Task: estimate the r2SCAN+rVV10 result for a gain peak (mostly the rock of CH3 bonded to N) in the infrared difference spectrum (after less before, reacting groups only, field normal to the surface, 20 cm-1 line width) of the step Al-O-H* + Hf(NMe2)4 → Al-O-Hf(NMe2)3* + HNMe2 (earlier: AlMe3 monomer binds at O-H and loses Me as CH4, then H2O replaces the grafted group's Me with OH, releasing CH4 (twice)) on α-cristobalite SiO2(101) with 4.9 single silanols per nm² (1.6 nm² cell) (remark: not checked against measurements; the product may have lower forms).
Answer: infrared intensity gained (per cell, as that of one line of the same height) 35 km/mol